According to WC, CaCdCu4O6 (calcium cadmium copper oxide) in Pmm2 (at the lattice parameters of SrCaCu4O6) has a near-Fermi-level density of states (DOS, window half-width ≈ 0.4 eV) of 0.320 states/eV per atom.
At the SCAN level, PbHf4Se8Te2 in P3m1 shows a near-Fermi-level density of states (DOS, window half-width ≈ 0.4 eV) of 0.145 states/eV per atom.
At the GFN1-xTB (tight binding) level, W2Nb2S7Se in P3m1 (+5.4% [1-100]/[0001] shear strain) shows a near-Fermi-level density of states (DOS, window half-width ≈ 0.4 eV) of 0.549 states/eV per atom.
According to MN15-L, intermetallic Rh3Ni3Ru2Al8 in P4/mmm (P4/mmm configuration, 50% heteroatomic pairs) has a near-Fermi-level density of states (DOS, window half-width ≈ 0.4 eV) of 0.325 states/eV per atom.
At the GGA-PBEsol level, intermetallic BaNi2Zn3 in Cmcm (+1.12% [001]/[010] shear strain) shows a near-Fermi-level density of states (DOS, window half-width ≈ 0.4 eV) of 0.577 states/eV per atom, a strain energy of 0.314 meV/atom and a tangential stress of 0.529 GPa.
According to GGA-PBEsol, Ca4WSnO8 (calcium tungsten tin oxide) in P4/mmm has a near-Fermi-level density of states (DOS, window half-width ≈ 0.4 eV) of 0.197 states/eV per atom.
According to GGA-PBEsol, PdNi4Cu4In3 in P3m1 (at 9 GPa) has a near-Fermi-level density of states (DOS, window half-width ≈ 0.4 eV) of 0.501 states/eV per atom.
At the HSE level, Mn5Ga2Si (manganese gallium silicide) in I4/mmm shows a near-Fermi-level density of states (DOS, window half-width ≈ 0.4 eV) of 0.411 states/eV per atom and a maximum atom-resolved spin moment of 4.405 Bohr magnetons.
At the r2SCAN+SOC level, Sc6Bi2SbTe3 in C2/m (-4.5% biaxial strain in the (001) plane, other dimensions held) shows a near-Fermi-level density of states (DOS, window half-width ≈ 0.4 eV) of 0.493 states/eV per atom, a strain energy of 53.01 meV/atom and a half-trace of the in-plane stress tensor (compression negative) of -7.981 GPa.
At the optB86b-vdW level, intermetallic TaNb2Ni2Al7 in Cm shows a near-Fermi-level density of states (DOS, window half-width ≈ 0.4 eV) of 0.609 states/eV per atom.
At the HSE06+D3(BJ) level, W3NbS3Se5 in P3m1 ((0001) biaxial strain, ε = -1%) shows a near-Fermi-level density of states (DOS, window half-width ≈ 0.4 eV) of 0.210 states/eV per atom.
At the WC level, intermetallic Pd5Al2 in C2/c shows a near-Fermi-level density of states (DOS, window half-width ≈ 0.4 eV) of 0.393 states/eV per atom.
At the GGA-PBEsol level, LiRuO3 (lithium ruthenium oxide) in R3c shows a near-Fermi-level density of states (DOS, window half-width ≈ 0.4 eV) of 0.607 states/eV per atom.
At the optB88-vdW level, TaMo3S7Te in P3m1 (+6.75% shear strain between [11-20] and [1-100]) shows a near-Fermi-level density of states (DOS, window half-width ≈ 0.4 eV) of 0.230 states/eV per atom.
At the v2-sregTM level, TiNbMo2N4 in P-3m1 (remark: doubtful: the average over energy may be far from the value at the Fermi level itself, and can even change the other way) shows a near-Fermi-level density of states (DOS, window half-width ≈ 0.4 eV) of 0.544 states/eV per atom.
According to rVV10, Ti2ZrMoSe8 (titanium zirconium molybdenum selenide) in C2/m ((100) biaxial strain, ε = +1.5%) has a near-Fermi-level density of states (DOS, window half-width ≈ 0.4 eV) of 0.455 states/eV per atom, a spin polarisation near the Fermi level of 26.63 %, a maximum atom-resolved spin moment of 1.353 Bohr magnetons, a strain energy of 2.927 meV/atom and a half-trace of the in-plane stress tensor (compression negative) of 1.364 GPa.